First-principles data

According to r2SCAN, BaIr (P4/mmm, No. 123) (remark: the magnetic order is undecided) has a largest site-resolved magnetic moment of 0.59 μ_B, a magnetic polarization J of 0.12 T, a spin polarization ratio at the Fermi energy (absolute value) of 66 % and a min(E<sub>non</sub>-FM) − E<sub>FM</sub> of 2.5 meV per magnetic atom. At the r²SCAN+rVV10 level, RbTlPbO2 (P21/c) shows a mass density of 8.08 g/cm³, a signed distance to the hull of all other phases (positive above) of 26 meV atom⁻¹ and an E<sub>coh</sub> of 3.57 eV/atom.